DFT results

Formula, Symmetry, Case, Theory, Remark, Result
Ni at the Σ9 (114)[1-10] symmetric tilt grain boundary in bcc W, -, "substitutional (W replaced), solute loading 4.69 atoms per nm²", LAK + Landauer transport, the same calculation in r2SCAN missed its lab check on pure metals' clean boundaries; the functionals differ widely on the added resistance; may not be converged, segregation-induced change in GB specific resistance 0.5 fΩ m²; RA product 2.04 fΩ m²; R̄ 60.9 %; Landauer conductance per unit cross-sectional area 0.2985 ×10¹⁵ S/m²
the reaction Co(CO)3(NO)(g) + O3(g) → Co(s) + 3 CO2(g) + NO(g), -, -, RPBE//rev-vdW-DF2, "this method missed its lab check, putting depositions too far uphill", E_elec(products) − E_elec(reactants) -7.14 eV; ΔG at 200 °C with each gas at 1 bar -8.15 eV; ΔG at 300 °C with each gas at 1 bar -8.37 eV; ΔG at 400 °C with each gas at 1 bar -8.58 eV
β-Si3N4(0001) covered with NH2 (6.0 nm⁻²) and NH (6.0 nm⁻²), -, "band of the antisymmetric N-H stretch of weakly hydrogen-bonded NH2 bonded to Si (the lower in wavenumber of 2 such; one mode per cell) at the reacting site after the step Mo(CO)6 → Mo(CO)5* + CO, 1.5 nm² surface cell", r²SCAN+rVV10, the product may have lower forms, hydrogen-bond length from H to N or O 2.41 Å
amorphous 3:1:2 indium-gallium-zinc oxide, -, "Zn atom (bonded to 5 O; 3.78 Å from the defect) (the lower in coupling of 2 such) at an O vacancy with one H 2.8 Å away (charge -1; as H on metal; the missing O was bonded to 2 In, 1 Ga and 1 Zn; the metals nearest to the vacant site are In at 1.5 Å, In at 2.1 Å, Zn at 2.2 Å, Ga at 2.2 Å and Ga at 3.4 Å)", LAK on r²SCAN geometries, "such values missed their lab check; a learned potential made the glass; metals trap two of the electrons, and in HSE06 such forms are almost never as stable as charge +1", ⁶⁷Zn quadrupole coupling constant (C_Q) -25.3 MHz
a regular Si-Ge bond near the interface of SiO2 on Ge(001), -, "0.2 Å into the amorphous SiO2 from interface 2, total charge +1, reaction: Si-H-Ge → Si-Ge + H on a nearby anion", r2SCAN meta-GGA, "one path at one site in one model; an end point may not be fully relaxed; more than one step, with one saddle converged; the path dips below its end; the products have a lower arrangement; not checked against measurements", ETS − EFS 0.64 eV
β-ZrF4(100) bearing one additional ZrF4 unit, -, "reaction Zr* + 4 F* + N2H4(g) → ZrF4(N2H4)(g) at the added Zr atom (originally bonded to 6 F), 1.54 nm² supercell", RPBE//r²SCAN+rVV10, not checked against measurements, "overall reaction energy, normalised to the number of atoms removed -0.86 eV"
HfO2/SiO2/Si0.75Ge0.25(001) (channel strained to Si), -, "added O atom (bonded to 1 Si at 1.59 Å and 1 Ge at 1.87 Å with an angle of 123°; 0.3 Å into the Si0.75Ge0.25 from the Si0.75Ge0.25/SiO2 interface at the channel's upper face) at a Si dangling bond (backed by one Ge, one O and one Si) with added O (charge +1; 0.2 Å into the Si0.75Ge0.25 from the Si0.75Ge0.25/SiO2 interface at the channel's upper face) in a stack", HSE06 ΔSCF, atoms' shifts narrowly missed their lab check; one small model of the interface; the alloy is an ordered stand-in; the defect has rebonded away from its first site; includes this model's interface dipole, O 1s core-level shift (CLS) referenced to the mean binding energy within the a-SiO2 on the channel's upper side in the absence of the defect -1.21 eV
indium phosphide, "F-43m, No. 216", "P-site Se in the core of the 30° P-core Shockley partial, Burgers vector 1/6⟨112⟩, line along ⟨110⟩, glide plane (111), core structure: glide set, with its core atoms paired along the line, one defect per 16.7 Å of line", r2SCAN meta-GGA, -, "nearest-neighbor distance of Se in bulk, q = +1 2.73 Å; q_Löwdin(Se), bulk, defect charge +1 -0.18 e"